formula; system; functional; remark; result
an extra Pd atom in amorphous Ta40W35Si25; relaxed from the largest voids, mean over sites; r2SCAN; a learned potential made the glass; "q_Bader(Pd) at the energy minimum -1.27 e; volume enclosed by the zero-flux surfaces around Pd at its equilibrium site 17.7 Å³; Pd magnetic moment at the energy minimum 0 μB; dNN of Pd at its relaxed site 2.36 Å"
Pd on Ti's site in amorphous Ti35Al15N50; mean over sites; r2SCAN; a learned potential made the glass; "net atomic charge of Pd from Bader analysis -0.04 e; volume assigned to palladium by Bader partitioning of the charge density 17.4 Å³; magnetic moment of Pd 0 μB; nearest-neighbour distance from Pd 2.14 Å"